Calculated properties

Crystal  Space group  System  Theory  Remark  Result
H/Ge(100)-(2×1) at 1 ML coverage (one H on each dimerized Ge)  -  band of the N-C stretch of CH3 bonded to N (mixed with the C-C stretch of CH3 bonded to C; rock of CH3 bonded to C; one mode per cell) at the reacting site after the step Ge-H* + Hf(NEtMe)4 → Ge-NEtMe* + HfH(NEtMe)3, 1.3 nm² supercell  GGA-PBEsol  not checked against measurements; the product may have lower forms  out-of-plane IR intensity per cell 9.7 km/mol
(111) surface of TiN with a full NH overlayer where the next nitrogen layer would lie  -  C atom (in C6H18N3Ti; bonded to 3 H and N; one of 2 alike) of the adsorbed product of the step N-Ti(NEtMe)3* + NH3 → N-Ti(NH2)(NEtMe)2* + HNEtMe (earlier: Ti(NEtMe)4 binds at N-H and loses NEtMe as HNEtMe), θ = 1.08 nm⁻²  PBEsol ΔSCF on r2SCAN+rVV10 geometries  not checked against measurements; an idealized termination; the product may have lower forms; the hole is probably overscreened in this small cell  core-level C 1s binding-energy shift (relative to C bonded to 3 H and N in gaseous Ti(NEtMe)4, a mean over 4 such atoms, after adding the adsorbate-free surface's work function) -2.35 eV
amorphous In-Ga-Zn oxide (In:Ga:Zn = 4:1:1)  -  O atom (bonded to 4 In; 2.89 Å from the defect) at interstitial H (charge -1; as a hydroxyl; nearest metals Ga at 2.4 Å, In at 2.7 Å, In at 2.7 Å, In at 2.9 Å and In at 3.1 Å)  r²SCAN  such values missed their lab check; a learned potential made the glass; metals trap two of the electrons, and in HSE06 such forms are almost never as stable as charge +1; includes a lasting rearrangement of the glass  ¹⁷O NMR quadrupolar coupling parameter C_Q -2.64 MHz; quadrupolar asymmetry parameter η_Q 0.71
Σ5 (310)[001] symmetric tilt CSL boundary in L1₂ Al3Sc with Sc substituted by Co  -  on the most open Sc site of the GB, 1 solute/1.06 nm²  r²SCAN  not checked against measurements; the solute relaxes over 1 Å off that site  solute segregation energy, referenced to a substitutional site in bulk Al3Sc (negative values favour segregation) -0.13 eV
ferroelectric Pca2_1 HfO2(111) film sandwiched between Ru(0001) electrodes under short-circuit conditions  -  6 cation planes thick, hcp Ru strained to fit the film, abrupt single-domain model, polarization counted from cubic fluorite, with 1/2 O removed for each outermost cation at its top interface, polarized toward the top interface  r2SCAN+rVV10  not checked against measurements  through-thickness electric field in the film (positive along P, negative against it) -1.1 MV/cm
vacancy on the Si site near the interface of SiO2 and relaxed Si0.5Ge0.5 (001)  -  distance 8.9 Å into Si0.5Ge0.5 from interface 2, 2 Ge + 2 Si coordinated site, E_F at VBM of Si0.5Ge0.5, elemental Si reference  HSE06  one site in one model; not converged with the cell's size; not checked against measurements  formation energy for a defect charge of -1 4.08 eV
decomposition of adsorbed SiBrI2 to adsorbed SiI2 and adsorbed Br on silicon-terminated HfSi(210) (indexed with b < c < a)  -  -  optB88-vdW//rev-vdW-DF2  not checked against measurements  reaction energy with each species adsorbed separately -0.48 eV
otherwise H-covered Si(110)  -  reaction AsH2C(CH3)3(g) → AsHC(CH3)3* + H* (dissociative adsorption) at two top atoms that face each other across a trough (bare Si and bare Si), 1.25 nm² cell  RPBE//r2SCAN+rVV10  r2SCAN+rVV10 missed its lab check on barriers  activation energy from the start of the reaction path 0.29 eV; E_TS − E(separated reactants) 0.12 eV; reverse barrier 1.87 eV
amorphous oxide of In and Zn in the atomic ratio 1:5  -  O atom (bonded to 2 In and 1 Zn at 1.90 to 2.13 Å), melt-quench model no. 5, without defects  r2SCAN with semicore states  such values missed their lab check; a learned potential made the glass  ¹⁷O NMR quadrupolar coupling parameter C_Q 2.77 MHz
Mo at the Σ3 (111)[1-10] symmetric tilt grain boundary in bcc W  -  1.44 solute atoms per nm²  RPBE  the same calculation in r2SCAN missed its lab check  segregation energy at the most stable site, relative to the most stable site in bulk W (negative = bound) -0.11 eV
(001)-oriented silicon with a chemisorbed hydrogen adlayer (2×1 reconstruction)  -  reaction GeH3(g) + H* → GeH4(g) (abstraction by a radical) at a surface Ge atom next to Si, 2.36 nm² surface cell  HSE06-D3(BJ)//r2SCAN+rVV10 with a ωB97M-V cluster correction  r2SCAN+rVV10 missed its lab check on barriers; a barrierless path may exist  E(TS) − E(adsorbed reactants) 0.07 eV; barrier height measured from the separated reactants -0.22 eV; activation barrier for the reverse reaction, starting from the adsorbed products 0.53 eV; effective activation barrier E_eff (maximum height of any state above any preceding state, desorption included) 0.21 eV
cubic yttrium oxide  Ia-3, #206  Ca on the Y site neighboring Zr on the Y site, lowest formation energy configuration for each q  HSE06  not checked against measurements  transition level ε(+/0) measured from the VBM 0.40 eV; pressure derivative of the (+1/0) level position above the valence-band maximum -8 meV/GPa; pressure dependence of the (+1/0) level depth below E_C, d(E_C − E_T)/dP 37 meV/GPa
SiMe3(NHSiMe3) adsorbed on fluorinated anatase TiO2(101), with 5.2 terminal F and 5.2 bridging F per nm²  -  coverage 0.86 per nm², intact  HSE06-D3//r2SCAN+rVV10  not checked against measurements; the program warned about an electronic state; the gap nearly closes, so it's sensitive to the cell and method  adsorption energy (negative if bound) -0.67 eV
AlN (aluminum nitride)  P6_3mc, #186  ordered alloy with boron at a site fraction x = 1/4 on the aluminum sublattice, wz-Al3BN4, charge-neutral, SG Cm, B in fully occupied (0001) layers  RPBE  B has broken a bond, so the cell is no longer wurtzite  average lattice constant a (per host unit cell) 3.151 Å; mean host-cell lattice constant b 2.905 Å; average lattice parameter c referred to the host unit cell 4.923 Å; mean lattice angle β of the host cell 85.37 °; mean cell angle γ of the host's cell 117.45 °
P21/c ZrO2 with 9.38% of the cations replaced by Ga and 9.38% by V  -  relaxed lattice parameters and positions (zero stress), one Zr26Ga3V3O64 SQS, no configurational averaging  HSE06  -  direction-averaged clamped-strain static permittivity 21.8; smallest principal static relative permittivity, strain-clamped 16.9; intermediate principal static dielectric constant (strain-clamped) 22.9; largest principal static ε_r at constant strain 25.6
niobium replacing one titanium atom 4.6 Å below the C54 TiSi2(131) surface terminated by silicon and titanium  -  c > b > a cell setting  r2SCAN+rVV10 on rescaled rev-vdW-DF2 geometries  the same calculation in rev-vdW-DF2 missed its lab check on pure metals  substitutional energy of Nb at the Ti site (μ_Nb and μ_Ti from the pure solids) -0.04 eV
amorphous ZrO2 on amorphous Al2O3  -  O atom (bonded to 3 Zr at 1.99 to 2.24 Å; 2.4 Å from the defect's centre; 0.7 Å into the amorphous ZrO2 from the interface) at an O vacancy (charge -1; spin moment 1 μB; 1.9 Å into the amorphous ZrO2 from the interface) in a stack  HSE06 ΔSCF  atoms' shifts narrowly missed their lab check; one small model of the interface; the mean of any spin-split line  defect-induced shift in the O 1s binding energy of the same atom -0.10 eV
CoSi2 (cobalt disilicide)  Fm-3m, #225  randomly distributed substitutional Cu on Co sites, 17% of Co sites, equivalent to 5.8 per 100 total lattice sites  r2SCAN on PBEsol geometries  -  approx. Co share of PDOS(E_F) 69 %; approx. Si share of PDOS(E_F) 25 %; approx. Cu share of PDOS(E_F) 6 %
V_O near the interface of nitrided SiO2 on Si(001)  -  z = 2.7 Å into a-SiO2 (z = 0 at interface 1), bonding neighbors: 2 Si  HSE06  one site in one model; one charge is only metastable; this method missed its lab check; includes rebonding  charge transition level above the Si VBM for +2 → +1, at the fixed geometry of the initial charge state 0.24 eV; E_rel (q: +2 → +1, after the vertical transition) 1.45 eV; configuration-coordinate difference ΔQ between the +2 and +1 charge states 11.3 amu^½ Å
amorphous Ga-Zn oxide (Ga:Zn = 1:1)  -  O atom (bonded to 3 Zn at 1.90 to 1.95 Å), defect-free, quenched sample 5  LAK on r2SCAN geometries  such values missed their lab check; a learned potential made the glass  ¹⁷O NMR quadrupolar coupling parameter C_Q 2.48 MHz
cyclo[CH2CH2CH2CH2CH2] adsorbed on Al-terminated Ni2Al3(10-11)  -  -  detailed balance with unit sticking on optB88-vdW//rev-vdW-DF2  the same calculation in rev-vdW-DF2 missed its lab check on binding energies  log10 k_des (s⁻¹) at 200 °C 10.5; log10 k_des (s⁻¹) at 300 °C 11.3; log10 k_des (s⁻¹) at 400 °C 11.8
β-Si3N4  P63/m  C on N's site, 2c (on the threefold axis) N site, charge +1, C relaxed off the site, no free-carrier scattering, 1e20 defects/cm³  r2SCAN + T-matrix and Boltzmann transport  this method missed its lab check on dopants that give free carriers; the defect's scattering is probably a little low; this method makes the pure crystal's conductivity far too high  mean phonon relaxation rate due to defect scattering at 2 THz 0.27 ns⁻¹; mean phonon relaxation rate due to defect scattering at 3 THz 2.8 ns⁻¹; mean phonon relaxation rate due to defect scattering at 4 THz 3.9 ns⁻¹; mean phonon relaxation rate due to defect scattering at 6 THz 51 ns⁻¹; mean phonon relaxation rate due to defect scattering at 8 THz 78 ns⁻¹; mean phonon relaxation rate due to defect scattering at 12 THz 91 ns⁻¹
thermal ALD of CuAl2 on Al/Cu-terminated θ-CuAl2(101) from [Cu(iPr-amd)]2, then Al(CH3)2Cl, then H2  -  doses: 10 Pa for 2 s then 100 Pa for 10 s then 100 Pa for 10 s, with 5 s purges, iPr-amd: N,N'-diisopropylacetamidinate  a mean-field microkinetic model on rev-vdW-DF2 (worse than guessing on published processes)  this model missed its lab check; growth from the precursor alone may be false; the precursor already loosens a ligand as it lands; the model has no sink for the precursor's carbon, so any that stays limits growth; saturation is unsure, as dense layers rebuild the surface; self-limited growth, off the film's composition, with solid C favoured; the cycles swing, perhaps falsely, and their mean is taken  net Al deposition per ALD cycle at 100 °C 0.00 atoms/nm²; net Cu deposition per ALD cycle at 100 °C 0.23 atoms/nm²
aqueous cleavage of the Si-O bond of Si-OH at a corner of the cube Si8O12, whose other corners bear H (a cluster model of SiO2) by HF2⁻  -  1 M etchant, 3 more waters treated explicitly, associative channel  ωB97M-V/C-PCM//B3LYP-D4  this method missed its lab check  ΔG_PC relative to isolated reactants (T = 25 °C) 46.6 kJ mol⁻¹
transition state for the gas-phase protolysis reaction SiCl2I2 + HI → SiClI3 + HCl  -  on the singlet potential energy surface  ωB97X-D3(BJ)  -  imag. freq. (abs. value) 386 cm-1; Hirshfeld charge of the first reactant fragment 0.04 e
amorphous oxide of In and Ga in the atomic ratio 1:1  -  O atom (bonded to 1 In and 2 Ga; 3.51 Å from the defect) at an O vacancy with one H 2.6 Å away (charge -1; as H on metal; the missing O was bonded to 2 In and 1 Ga; the metals nearest to the vacant site are Ga at 1.6 Å, In at 1.9 Å, In at 2.0 Å, Ga at 3.6 Å and In at 3.7 Å)  r²SCAN  such values missed their lab check; a learned potential made the glass; metals trap two of the electrons, and in HSE06 such forms are almost never as stable as charge +1  ¹⁷O NMR quadrupolar coupling parameter C_Q 5.37 MHz; quadrupolar asymmetry parameter η_Q 0.36
GaN (gallium nitride)  -  Fe on the Ga site neighboring the F interstitial, total magnetization (μB): 3 for q = +1, 4 for q = 0, metastable minimum for q = +1  HSE06  the same atoms are lower as another defect; the pair isn't bound at some charges; one charge would lose its carrier to a band  configuration-coordinate difference ΔQ between the q = +1 and q = 0 equilibrium geometries 1.03 amu^½ Å; largest single-atom relaxation between charge states +1 and 0 0.05 Å
amorphous In-Ga-Zn-O (In:Ga:Zn = 2:1:2)  -  91 O atoms, melt-quench model no. 7, without defects  r2SCAN with semicore states  such values missed their lab check; a learned potential made the glass  mean absolute ¹⁷O NQCC (C_Q) over all O nuclei 3.23 MHz; mean oxygen-17 quadrupolar coupling magnitude C_Q for the 31 atoms with 3 metal nearest neighbours 4.49 MHz; mean oxygen-17 quadrupolar coupling magnitude C_Q for the 60 atoms with 4 metal nearest neighbours 2.58 MHz
Y at the Σ19 (116)[1-10] symmetric tilt grain boundary in bcc Mo  -  one solute atom per 0.61 nm²  r²SCAN  only its sign was checked against measurements  Δ(2γ_int) per solute atom in the Rice-Wang model, solute in the as-cleaved position (negative = embrittling) 0.21 eV; Δ(2γ_int), solute left at its as-cleaved site 0.05 J m-2
BAs (boron arsenide)  F-43m, #216  under hydrostatic tension  HSE06 on r2SCAN geometries  on a coarse k-mesh that may miss the band edges  band gap at the r2SCAN maximum stress 0.51 eV
fluorine-passivated α-Al2O3(0001) with 10.2 fluorine atoms per nm²  -  ligand transfer F* + Al(CH3)3 → CH3* + AlF(CH3)2, which hands CH3 to a top Al atom (originally bonded to 2 O and 2 F; already with 2 CH3 in place of as many F), surface unit cell of 1.37 nm²  rev-vdW-DF2//r2SCAN+rVV10  not checked against measurements; the starting surface has a lower form  initial-state adsorption energy E_ads (negative values indicate binding) -0.89 eV; reaction energy to the adsorbed products, referenced to the separated reactants, excluding desorption 0.79 eV
alpha-gallium oxide  -  Fe interstitial, charge state +2, 4 unpaired electrons  HSE06 (partly with r2SCAN force constants) + T-matrix  not checked against measurements; the defect's scattering is probably a little low; a charged defect's resonance can depend on the cell's size; leaves out scattering by the defect's spin or reorientation  frequency of the lowest phonon-scattering resonance, sharp or broad, determined from scattering phase shifts 3.1 THz